DFT results

PBEsol predicts that Si3Sn (Fmm2) (remark: without LO-TO splitting) has a maximum zone-center phonon frequency (no LO-TO splitting) of 468 1/cm.
PET-OMat-S (machine-learned potential) predicts that Ca2CuMnO6 (P4/mmm) (remark: without LO-TO splitting) has a maximum zone-center phonon frequency (no LO-TO splitting) of 615 1/cm.
optB86b-vdW predicts that an atomically thin sheet of MoS2 (remark: without LO-TO splitting) has a maximum zone-center phonon frequency (no LO-TO splitting) of 462 1/cm.
MACE-MPA-0 (machine-learned potential) gives AlCuPt (P3m1) (remark: without LO-TO splitting) a maximum zone-center phonon frequency (no LO-TO splitting) of 335 1/cm.